First-principles data

Task: estimate the r2SCAN+rVV10//rev-vdW-DF2 result for the reaction Rh(cod)(Cp)* + H* → Rh(cod)* + CpH* on Rh(211) precovered with 11.2 H per nm² (1.78 nm² cell, cod: 1,5-cyclooctadiene) (remark: the same calculation in rev-vdW-DF2 missed its lab check on clean surfaces' barriers; an adsorbate's ring lies on the surface, and has nearly left its metal; the barrier may be too high, as the path starts above the reactants' lowest state; the barrier may be too low, as DFT didn't follow the whole path; DFT didn't follow the whole path; the slab's lower magnetic state isn't used).
Answer: activation energy relative to the separately adsorbed reactants 1.45 eV

Task: estimate the HSE06 result for the v_O–Cu_Zn pair in zincite (ZnO) (charge 0, spin 1/2, about Cs symmetry, nucleus: O with 4 Zn at 1.97 to 2.01 Å, 3.12 Å from the atom with the most spin) (remark: this charge is never the stable one; the sign means little, as η is near 1).
Answer: e²qQ/h for ¹⁷O -0.81 MHz and electric field gradient asymmetry parameter 0.90

Task: estimate the LAK on r2SCAN geometries result for an In atom (bonded to 5 O; to 6 O without the defect; 2.10 Å from the defect) at an O vacancy with one H 3.1 Å away (charge -1; as H on metal; the missing O was bonded to 3 In; the metals nearest to the vacant site are In at 1.5 Å, In at 2.1 Å, In at 2.4 Å, Zn at 2.4 Å and In at 3.6 Å) in a-In-Zn-O (cation ratio In:Zn = 2:1) (remark: such values missed their lab check, which had only other elements; a learned potential made the glass; it may ionize in a larger cell; metals trap two of the electrons, and in HSE06 such forms are almost never as stable as charge +1; includes a lasting rearrangement of the glass).
Answer: quadrupole coupling constant C_Q of ¹¹⁵In -270 MHz

Task: estimate the r2SCAN+rVV10 result for the band of the Hf-N stretch of N bonded to two C and Hf (mixed with the rock of CH3 bonded to C; rock of CH3 bonded to N; the higher in wavenumber of 2 such; 2 modes per cell) at the reacting site after the step N-H* + Hf(NEtMe)4 → N-Hf(NEtMe)3* + HNEtMe on Si(100)-2×1 saturated with one NH₂ and one H per dimer (NH₂ groups aligned on one side of the row) (1.2 nm² cell) (remark: the product may have lower forms).
Answer: harmonic wave number of the lowest-energy mode in the band 550 cm^-1 and ω_harm (highest mode of the band) 573 cm^-1

Q: What does DD-PBE0 on HSE06 geometries give for N_B in c-BN (charge +1, spin 1/2, about C3v symmetry, nucleus: N with 4 B at 1.55 to 1.57 Å, 2.4 Å from the atom with the most spin, mean of 3 alike)?
A: The isotropic ¹⁴N hfcc is 6.13 MHz, the nitrogen-14 anisotropic hyperfine parameter (A∥ − a)/2 is 1.43 MHz, the e²Qq/h (¹⁴N) is -0.16 MHz and the atomic spin population (Voronoi partitioning) is 0.022 electrons.

Q: What does r2SCAN-D4/SMD//B3LYP-D4 give for the aqueous reaction HF + H7FO12Si8 (SMILES F[Si]12O[SiH]3O[SiH]4O[SiH]5O[SiH](O3)O[SiH](O[SiH](O5)O[SiH](O4)O1)O2) → H8F2O12Si8 (SMILES O[SiH]1O[SiH]2O[SiH]3O[SiH](O1)O[SiH]1O[SiH](O3)O[SiH](O2)O[Si](F)(F)O1) (undissociated molecules at 1 mol/L in pure water, no explicit solvent) (remark: checked against only a few measurements; the continuum hydrates HF too weakly)?
A: The ΔG_rxn at 25 °C is -5.8 kJ mol⁻¹.

Task: estimate the HSE06 result for B on Al's site next to Sc on Al's site in wurtzite AlN (P63mc) (charge +1, spin 1/2, about Cs symmetry, nucleus: N with 3 Al at 1.89 to 1.93 Å, with the most spin).
Answer: ¹⁴N HFC principal value A_ii (lowest in magnitude) -11.6 MHz, principal component of A(¹⁴N) with the second-largest magnitude -11.8 MHz, principal ¹⁴N hyperfine coupling constant of largest magnitude 98.9 MHz and core spin-polarisation contribution to the ¹⁴N Fermi contact term -36.6 MHz

Q: What does PBEsol on r2SCAN+rVV10 geometries give for Zn/Ta-substituted BaZrO₃ in the perovskite structure (1 Zr-site Zn and 2 Zr-site Ta per 8 f.u.) (lowest arrangement found, stress-free, space group P4/mmm, pseudocubic axes a ≤ b ≤ c) (remark: not checked against measurements; its symmetry isn't settled)?
A: The site-averaged aa component of the Ba Born effective charge tensor is 2.76 e, the average Born dynamical charge of Ba along b is 2.78 e, the site-averaged BEC of Ba along c is 2.78 e, the site-averaged aa component of the Zn Born effective charge tensor is 2.78 e, the average Born dynamical charge of Zn along b is 2.88 e and the site-averaged BEC of Zn along c is 2.88 e.

Q: What does r2SCAN+rVV10 give for a single adsorbed gallium atom on bare (0001)-oriented theta-TaN terminated by its tantalum plane (remark: this method missed its lab check on metal adatoms; the program warned about an electronic state; the slab's magnetism may be an artefact)?
A: The E_b of the adatom relative to the free atom (negative = bound) is -3.850 eV.

Q: What does r2SCAN give for an O atom (bonded to 2 Ga and 1 Zn; 3.97 Å from the defect) at an O vacancy holding one H (charge +1; as H on metal; the missing O was bonded to 1 Ga and 3 Zn; nearest metals Zn at 1.8 Å, Zn at 2.0 Å, Zn at 2.3 Å, Ga at 2.9 Å and Zn at 3.4 Å) in amorphous In-Ga-Zn-O (In:Ga:Zn = 2:1:3) (remark: such values missed their lab check; a learned potential made the glass)?
A: The C_Q(¹⁷O) is 4.87 MHz and the quadrupolar asymmetry parameter η_Q is 0.35.

Task: estimate the PBEsol on HSE06 geometries result for Au_Si in 4H-SiC (P6₃mc, no. 186) (4H polytype, charge -1, spin 1, on the hexagonal site of Si, about Cs symmetry, nucleus: Si with 4 C at 1.82 to 1.89 Å, 3.16 Å from the atom with the most spin) (remark: the ground state is unsure; the isotropic part lacks core polarization).
Answer: isotropic hyperfine interaction with the ²⁹Si nucleus 5.30 MHz and anisotropic part b of the silicon-29 hyperfine interaction (where A∥ = a + 2b) 0.14 MHz

Task: estimate the r2SCAN+rVV10 result for polar orthorhombic (Pca21) ZrO2 with Ce on 12.5% of the cation sites ((111) film at 0% biaxial strain, one quasi-random Zr28Ce4O64 cell, uniform polarization reversal with the polar and spacer layers swapping roles).
Answer: mean anion displacement between the two polarization states, relative to the cations 0.527 Å and anion effective charge Z_eff averaged over its displacement -1.96 e